{"compound": "Al₄Ta₂Sc", "space_group": "I4/mmm", "system": "titanium at the tantalum position, 1 out of 8", "method": "r2SCAN-L", "remark": "doubtful: it includes the strain energy of another functional's geometry", "substitution energy E_sub [eV]": -0.2}
{"compound": "Pd₄RuTi₃", "space_group": "P4/mmm", "system": "platinum at the palladium position (next to 8 Pd, 1 Ru and 5 Ti), 1 out of 16", "method": "HSE06", "substitution energy E_sub [eV]": -0.5}
{"compound": "Sc₂SbSe", "space_group": "P-6m2", "system": "tin at the antimony position, 1 out of 12", "method": "SevenNet-0 (machine-learned potential)", "substitution energy E_sub [eV]": 0.7}
{"compound": "Al₂InSc₅", "space_group": "I4/mcm", "system": "lutetium at the scandium position (6-fold site), 1 out of 20", "method": "r2SCAN+SOC", "remark": "doubtful: it includes the strain energy of another functional's geometry", "substitution energy E_sub [eV]": 0.2}
{"compound": "MoNbTa₃S₁₀", "space_group": "Cm", "system": "chlorine at the sulfur position (site 7 of 10), 1 out of 30", "method": "r2SCAN+SOC", "remark": "doubtful: it includes the strain energy of another functional's geometry", "substitution energy E_sub [eV]": -0.6}
{"compound": "TiAl3-type Ga₃Hf", "system": "indium at the gallium position (site 2 of 2), 1 out of 27", "method": "TM", "remark": "doubtful: it includes the strain energy of another functional's geometry", "substitution energy E_sub [eV]": 0.5}
{"compound": "CsYbS2", "space_group": "P63/mmc", "system": "Se substituting for S, 1 in 16", "method": "SOGGA", "remark": "doubtful: it includes the strain energy of another functional's geometry", "substitution energy E_sub [eV]": 0.4}
{"compound": "Pt₄BaB₄", "space_group": "I4/m", "system": "carbon at the boron position, 1 out of 12", "method": "HSE06", "substitution energy E_sub [eV]": 2.7}
{"compound": "L12 SnPd₃", "space_group": "Pm-3m", "system": "silicon at the tin position, 1 out of 8", "method": "HSE06", "remark": "doubtful: it includes the strain energy of another functional's geometry", "substitution energy E_sub [eV]": 0.8}
{"compound": "Al₂AuZr₂", "space_group": "C2/m", "system": "gallium at the gold position, 1 out of 6", "method": "OFR2", "remark": "doubtful: it includes the strain energy of another functional's geometry", "substitution energy E_sub [eV]": 0.2}
{"compound": "ScGeTe3", "system": "Se substituting for Te (next to 3 Ge and 3 Sc) in a sheet, 1 in 12", "method": "N12", "remark": "doubtful: it includes the strain energy of another functional's geometry", "substitution energy E_sub [eV]": -0.6}
{"compound": "rock-salt CdS", "space_group": "Fm-3m", "system": "Ge substituting for Cd, 1 in 27", "method": "HSE06", "remark": "doubtful: it includes the strain energy of another functional's geometry", "substitution energy E_sub [eV]": 0.8}